At the DFT-r2SCAN level, vanadium monoboride (I41/amd, No. 141) (spin-orbit: if heavy) shows a r2SCAN logarithmically averaged phonon energy ħω_log, with the spin-orbit coupling correction if any of 43.7 meV and a r2SCAN λ⟨ω²⟩ with spin-orbit correction where applied of 614 meV². According to DFT-r2SCAN, InMoN2 (P3m1) (spin-orbit: if heavy) has a r2SCAN logarithmically averaged phonon energy ħω_log, with the spin-orbit coupling correction if any of 36.9 meV, a defect-free London length λL calculated with r2SCAN, including the spin-orbit correction if any of 69 nm, a clean-limit coherence length (r2SCAN, with any SOC correction) of 47 nm, a r2SCAN Fermi-surface spread of the superconducting gap Δk, including any spin-orbit correction of 51 % and a r2SCAN λ⟨ω²⟩ with spin-orbit correction where applied of 1821 meV². At the DFT-r2SCAN level, In3O2 (R-3m) (spin-orbit: if heavy) shows a r2SCAN logarithmically averaged phonon energy ħω_log, with the spin-orbit coupling correction if any of 8.9 meV, a defect-free London length λL calculated with r2SCAN, including the spin-orbit correction if any of 41 nm, a clean-limit coherence length (r2SCAN, with any SOC correction) of 695 nm, a r2SCAN Fermi-surface spread of the superconducting gap Δk, including any spin-orbit correction of 121 % and a r2SCAN λ⟨ω²⟩ with spin-orbit correction where applied of 156 meV². At the DFT-r2SCAN level, barium silicide (I41/amd, No. 141) (spin-orbit: if heavy) shows a r2SCAN logarithmically averaged phonon energy ħω_log, with the spin-orbit coupling correction if any of 15.8 meV, a defect-free London length λL calculated with r2SCAN, including the spin-orbit correction if any of 84 nm, a clean-limit coherence length (r2SCAN, with any SOC correction) of 531 nm and a r2SCAN λ⟨ω²⟩ with spin-orbit correction where applied of 227 meV². At the DFT-r2SCAN level, V6CoAl (Pm-3) (spin-orbit: if heavy) shows a r2SCAN logarithmically averaged phonon energy ħω_log, with the spin-orbit coupling correction if any of 23.2 meV, a defect-free London length λL calculated with r2SCAN, including the spin-orbit correction if any of 93 nm, a ξ0 (clean limit) of 9 nm, a r2SCAN Fermi-surface spread of the superconducting gap Δk, including any spin-orbit correction of 25 % and a r2SCAN λ⟨ω²⟩ with spin-orbit correction where applied of 599 meV². According to DFT-r2SCAN, MgAl3 (R-3m, No. 166) (spin-orbit: if heavy) has a r2SCAN logarithmically averaged phonon energy ħω_log, with the spin-orbit coupling correction if any of 24.1 meV, a defect-free London length λL calculated with r2SCAN, including the spin-orbit correction if any of 24 nm, a clean-limit coherence length (r2SCAN, with any SOC correction) of 1921 nm and a r2SCAN λ⟨ω²⟩ with spin-orbit correction where applied of 316 meV². According to DFT-r2SCAN, Zr3Al (Pm-3n, No. 223) (spin-orbit: if heavy) has a r2SCAN logarithmically averaged phonon energy ħω_log, with the spin-orbit coupling correction if any of 14.5 meV, a defect-free London length λL calculated with r2SCAN, including the spin-orbit correction if any of 70 nm, a clean-limit coherence length (r2SCAN, with any SOC correction) of 45 nm, a r2SCAN Fermi-surface spread of the superconducting gap Δk, including any spin-orbit correction of 67 % and a r2SCAN λ⟨ω²⟩ with spin-orbit correction where applied of 205 meV². At the DFT-r2SCAN level, Li2Nb5Pd (P4/nmm, No. 129) (spin-orbit: if heavy) shows a r2SCAN logarithmically averaged phonon energy ħω_log, with the spin-orbit coupling correction if any of 13.2 meV, a defect-free London length λL calculated with r2SCAN, including the spin-orbit correction if any of 58 nm, a clean-limit coherence length (r2SCAN, with any SOC correction) of 30 nm, a r2SCAN Fermi-surface spread of the superconducting gap Δk, including any spin-orbit correction of 69 %, a r2SCAN λ⟨ω²⟩ with spin-orbit correction where applied of 291 meV² and a superconducting thermodynamic critical field Bc at T = 0 K of 139 mT. According to DFT-r2SCAN, CaGa2Al2Ti5N10 (P3m1, No. 156) (spin-orbit: if heavy) has a r2SCAN logarithmically averaged phonon energy ħω_log, with the spin-orbit coupling correction if any of 25.8 meV, a defect-free London length λL calculated with r2SCAN, including the spin-orbit correction if any of 92 nm, a clean-limit coherence length (r2SCAN, with any SOC correction) of 13 nm, a r2SCAN Fermi-surface spread of the superconducting gap Δk, including any spin-orbit correction of 26 % and a r2SCAN λ⟨ω²⟩ with spin-orbit correction where applied of 1275 meV². According to DFT-r2SCAN, Ti4NbN4 (I4/m, No. 87) (spin-orbit: if heavy) has a r2SCAN logarithmically averaged phonon energy ħω_log, with the spin-orbit coupling correction if any of 33.2 meV, a defect-free London length λL calculated with r2SCAN, including the spin-orbit correction if any of 65 nm, a clean-limit coherence length (r2SCAN, with any SOC correction) of 125 nm, a r2SCAN Fermi-surface spread of the superconducting gap Δk, including any spin-orbit correction of 65 % and a r2SCAN λ⟨ω²⟩ with spin-orbit correction where applied of 922 meV². According to DFT-r2SCAN, Li2CuAlSi2 (P-4m2, No. 115) (spin-orbit: if heavy) has a r2SCAN logarithmically averaged phonon energy ħω_log, with the spin-orbit coupling correction if any of 21.6 meV, a defect-free London length λL calculated with r2SCAN, including the spin-orbit correction if any of 41 nm, a clean-limit coherence length (r2SCAN, with any SOC correction) of 7483 nm and a r2SCAN λ⟨ω²⟩ with spin-orbit correction where applied of 291 meV². At the DFT-r2SCAN level, Nb4BAs3 (P63/mmc, No. 194) (spin-orbit: if heavy) shows a r2SCAN logarithmically averaged phonon energy ħω_log, with the spin-orbit coupling correction if any of 25.9 meV and a r2SCAN λ⟨ω²⟩ with spin-orbit correction where applied of 202 meV². According to DFT-r2SCAN, tetratitanium heptaoxide (C2/m, No. 12) (spin-orbit: if heavy) has a r2SCAN logarithmically averaged phonon energy ħω_log, with the spin-orbit coupling correction if any of 28.9 meV, a defect-free London length λL calculated with r2SCAN, including the spin-orbit correction if any of 108 nm, a clean-limit coherence length (r2SCAN, with any SOC correction) of 203 nm, a r2SCAN Fermi-surface spread of the superconducting gap Δk, including any spin-orbit correction of 170 % and a r2SCAN λ⟨ω²⟩ with spin-orbit correction where applied of 606 meV². At the DFT-r2SCAN level, rock-salt aluminum monophosphide (spin-orbit: if heavy) shows a r2SCAN logarithmically averaged phonon energy ħω_log, with the spin-orbit coupling correction if any of 19.8 meV, a defect-free London length λL calculated with r2SCAN, including the spin-orbit correction if any of 59 nm, a clean-limit coherence length (r2SCAN, with any SOC correction) of 43 nm, a r2SCAN Fermi-surface spread of the superconducting gap Δk, including any spin-orbit correction of 41 %, a r2SCAN λ⟨ω²⟩ with spin-orbit correction where applied of 534 meV² and a depairing critical current density in the clean limit of 68 MA/cm². According to DFT-r2SCAN, InNb6N3 (P63/mmc, No. 194) (spin-orbit: if heavy) has a r2SCAN logarithmically averaged phonon energy ħω_log, with the spin-orbit coupling correction if any of 23.5 meV, a defect-free London length λL calculated with r2SCAN, including the spin-orbit correction if any of 67 nm, a clean-limit coherence length (r2SCAN, with any SOC correction) of 30 nm, a r2SCAN Fermi-surface spread of the superconducting gap Δk, including any spin-orbit correction of 34 %, a r2SCAN λ⟨ω²⟩ with spin-orbit correction where applied of 855 meV² and a depairing critical current density in the clean limit of 75 MA/cm². According to DFT-r2SCAN, ScNb5C6 (P-3m1) (spin-orbit: if heavy) has a r2SCAN logarithmically averaged phonon energy ħω_log, with the spin-orbit coupling correction if any of 26.0 meV, a clean-limit London penetration depth of 52 nm, a clean-limit coherence length (r2SCAN, with any SOC correction) of 37 nm, a r2SCAN Fermi-surface spread of the superconducting gap Δk, including any spin-orbit correction of 34 % and a r2SCAN λ⟨ω²⟩ with spin-orbit correction where applied of 1257 meV². At the DFT-r2SCAN level, BaLa5In2 (P4/mmm, No. 123) (spin-orbit: if heavy) shows a r2SCAN logarithmically averaged phonon energy ħω_log, with the spin-orbit coupling correction if any of 4.0 meV, a defect-free London length λL calculated with r2SCAN, including the spin-orbit correction if any of 129 nm, a clean-limit coherence length (r2SCAN, with any SOC correction) of 6 nm, a r2SCAN Fermi-surface spread of the superconducting gap Δk, including any spin-orbit correction of 30 % and a r2SCAN λ⟨ω²⟩ with spin-orbit correction where applied of 92 meV². According to DFT-r2SCAN, Sc3AlB (Pm-3m) (spin-orbit: if heavy) has a r2SCAN logarithmically averaged phonon energy ħω_log, with the spin-orbit coupling correction if any of 22.1 meV, a defect-free London length λL calculated with r2SCAN, including the spin-orbit correction if any of 96 nm, a clean-limit coherence length (r2SCAN, with any SOC correction) of 23 nm, a r2SCAN Fermi-surface spread of the superconducting gap Δk, including any spin-orbit correction of 46 % and a r2SCAN λ⟨ω²⟩ with spin-orbit correction where applied of 710 meV². According to DFT-r2SCAN, Li2Pd2H5 (P4/mmm, No. 123) (spin-orbit: if heavy) has a r2SCAN logarithmically averaged phonon energy ħω_log, with the spin-orbit coupling correction if any of 47.0 meV, a defect-free London length λL calculated with r2SCAN, including the spin-orbit correction if any of 37 nm, a clean-limit coherence length (r2SCAN, with any SOC correction) of 240 nm, a r2SCAN Fermi-surface spread of the superconducting gap Δk, including any spin-orbit correction of 46 % and a r2SCAN λ⟨ω²⟩ with spin-orbit correction where applied of 3847 meV². At the DFT-r2SCAN level, Mg2Ti6Zn (I4/mmm, No. 139) (spin-orbit: if heavy) shows a r2SCAN logarithmically averaged phonon energy ħω_log, with the spin-orbit coupling correction if any of 19.3 meV, a defect-free London length λL calculated with r2SCAN, including the spin-orbit correction if any of 98 nm, a clean-limit coherence length (r2SCAN, with any SOC correction) of 58 nm, a r2SCAN Fermi-surface spread of the superconducting gap Δk, including any spin-orbit correction of 157 % and a r2SCAN λ⟨ω²⟩ with spin-orbit correction where applied of 344 meV². At the DFT-r2SCAN level, rock-salt vanadium(IV) carbide (Fm-3m, No. 225) (spin-orbit: if heavy) shows a r2SCAN logarithmically averaged phonon energy ħω_log, with the spin-orbit coupling correction if any of 28.1 meV, a defect-free London length λL calculated with r2SCAN, including the spin-orbit correction if any of 44 nm, a clean-limit coherence length (r2SCAN, with any SOC correction) of 18 nm, a r2SCAN Fermi-surface spread of the superconducting gap Δk, including any spin-orbit correction of 60 % and a r2SCAN λ⟨ω²⟩ with spin-orbit correction where applied of 1402 meV². At the DFT-r2SCAN level, Mg3B4 (R-3m, No. 166) (spin-orbit: if heavy) shows a r2SCAN logarithmically averaged phonon energy ħω_log, with the spin-orbit coupling correction if any of 58.3 meV, a defect-free London length λL calculated with r2SCAN, including the spin-orbit correction if any of 51 nm, a clean-limit coherence length (r2SCAN, with any SOC correction) of 155 nm, a r2SCAN Fermi-surface spread of the superconducting gap Δk, including any spin-orbit correction of 319 % and a r2SCAN λ⟨ω²⟩ with spin-orbit correction where applied of 2181 meV². At the DFT-r2SCAN level, Zr8N9 (P-31m) (spin-orbit: if heavy) shows a r2SCAN logarithmically averaged phonon energy ħω_log, with the spin-orbit coupling correction if any of 33.4 meV, a defect-free London length λL calculated with r2SCAN, including the spin-orbit correction if any of 58 nm, a clean-limit coherence length (r2SCAN, with any SOC correction) of 80 nm, a r2SCAN Fermi-surface spread of the superconducting gap Δk, including any spin-orbit correction of 31 % and a r2SCAN λ⟨ω²⟩ with spin-orbit correction where applied of 1102 meV². At the DFT-r2SCAN level, CaB2 (P6/mmm) (spin-orbit: if heavy) shows a r2SCAN logarithmically averaged phonon energy ħω_log, with the spin-orbit coupling correction if any of 35.8 meV, a defect-free London length λL calculated with r2SCAN, including the spin-orbit correction if any of 63 nm, a clean-limit coherence length (r2SCAN, with any SOC correction) of 10 nm, a r2SCAN Fermi-surface spread of the superconducting gap Δk, including any spin-orbit correction of 247 % and a r2SCAN λ⟨ω²⟩ with spin-orbit correction where applied of 1980 meV². According to DFT-r2SCAN, Mg7B10O2 (R-3m) (spin-orbit: if heavy) has a r2SCAN logarithmically averaged phonon energy ħω_log, with the spin-orbit coupling correction if any of 62.4 meV, a defect-free London length λL calculated with r2SCAN, including the spin-orbit correction if any of 56 nm, a clean-limit coherence length (r2SCAN, with any SOC correction) of 46 nm, a r2SCAN Fermi-surface spread of the superconducting gap Δk, including any spin-orbit correction of 173 % and a r2SCAN λ⟨ω²⟩ with spin-orbit correction where applied of 2907 meV². At the DFT-r2SCAN level, Ba7O6 (P-3m1, No. 164) (spin-orbit: if heavy) shows a r2SCAN logarithmically averaged phonon energy ħω_log, with the spin-orbit coupling correction if any of 14.3 meV and a r2SCAN λ⟨ω²⟩ with spin-orbit correction where applied of 114 meV². At the DFT-r2SCAN level, Zr3Nb3C (Fd-3m) (spin-orbit: if heavy) shows a r2SCAN logarithmically averaged phonon energy ħω_log, with the spin-orbit coupling correction if any of 16.4 meV, a defect-free London length λL calculated with r2SCAN, including the spin-orbit correction if any of 124 nm, a ξ0 (clean limit) of 5 nm, a r2SCAN Fermi-surface spread of the superconducting gap Δk, including any spin-orbit correction of 26 % and a r2SCAN λ⟨ω²⟩ with spin-orbit correction where applied of 585 meV². According to DFT-r2SCAN, YTcRu (Ima2) (spin-orbit: if heavy) has a r2SCAN logarithmically averaged phonon energy ħω_log, with the spin-orbit coupling correction if any of 11.8 meV, a defect-free London length λL calculated with r2SCAN, including the spin-orbit correction if any of 64 nm, a clean-limit coherence length (r2SCAN, with any SOC correction) of 32 nm, a r2SCAN Fermi-surface spread of the superconducting gap Δk, including any spin-orbit correction of 64 % and a r2SCAN λ⟨ω²⟩ with spin-orbit correction where applied of 212 meV². According to DFT-r2SCAN, Nb3Cu (P4/nmm) (spin-orbit: if heavy) has a r2SCAN logarithmically averaged phonon energy ħω_log, with the spin-orbit coupling correction if any of 14.9 meV, a defect-free London length λL calculated with r2SCAN, including the spin-orbit correction if any of 47 nm, a clean-limit coherence length (r2SCAN, with any SOC correction) of 72 nm, a r2SCAN Fermi-surface spread of the superconducting gap Δk, including any spin-orbit correction of 48 % and a r2SCAN λ⟨ω²⟩ with spin-orbit correction where applied of 247 meV².